YAG (Al$_5$O$_{12}$Y$_3$), Zr atom occupying an Al lattice site (ZrAl), on the 16a site with 6 O neighbours at a mean 1.92 Å by HSE (remark: a lower state may be missing; a charge may not be stable; this method missed its lab check on levels) -> zero-phonon line for hole capture in charge state 0 5.85 eV, Franck–Condon relaxation energy on hole trapping by the 0 charge state 1.20 eV, mean energy of the phonons coupled to hole capture by a centre of charge 0 64 meV, lower bound on the electron–phonon coupling strength (Huang–Rhys S) for hole capture at defect charge 0 18.9, ΔE$_b$ (classical, nonradiative hole capture, q = 0) 4.50 eV, vertical emission energy for radiative hole capture by the 0 state 4.65 eV
h-BN in P63/mmc, Pd on B's site by HSE -> zero-phonon line for hole capture in charge state -1 2.90 eV, Franck–Condon relaxation energy on hole trapping by the -1 charge state 0.46 eV, mean energy of the phonons coupled to hole capture by a centre of charge -1 108 meV, lower bound on the electron–phonon coupling strength (Huang–Rhys S) for hole capture at defect charge -1 4.3, ΔE$_b$ (classical, nonradiative hole capture, q = -1) 3.21 eV, vertical emission energy for radiative hole capture by the -1 state 2.44 eV